We ran PBEsol on Cs₃Br₂Cl (#164) and found that its birefringence (extraordinary less ordinary index) is 0.000.

When CdMg₂S₃ (#119) is calculated with PBEsol, the birefringence (extraordinary less ordinary index) is -0.015.

We ran LDA on Zn₄Te₃Se (#215) and found that its birefringence (extraordinary less ordinary index) is 0.000.

When Rb₄ICl₃ (#221) is calculated with PBEsol, the birefringence (extraordinary less ordinary index) is 0.000.

When K₄Li₄TeS₃ (#107) is calculated with PBEsol, the birefringence (extraordinary less ordinary index) is -0.042.

We ran PBEsol on Sr₃CaS₄ (#221) and found that its birefringence (extraordinary less ordinary index) is 0.000.

When rock-salt BaS (Fm-3m) is calculated with PBEsol, the birefringence (extraordinary less ordinary index) is 0.000.

We ran PBEsol on BaSr₃S₄ (#221) and found that its birefringence (extraordinary less ordinary index) is 0.000.

We ran PBEsol on HfO₂ (hafnium(IV) oxide) (#141) (cell parameters taken from TiO₂) (remark: doubtful) and found that its birefringence (extraordinary less ordinary index) is -0.069.

When Sr4Se3S (Pm-3m) is calculated with PBEsol, the birefringence (extraordinary less ordinary index) is 0.000.

We ran PBEsol on sphalerite-type cadmium(II) telluride (external pressure of 3 GPa) and found that its birefringence (extraordinary less ordinary index) is 0.000.

We ran LDA on InScN₂ (#115) (cell parameters taken from InGaN₂) (remark: doubtful) and found that its birefringence (extraordinary less ordinary index) is -0.018.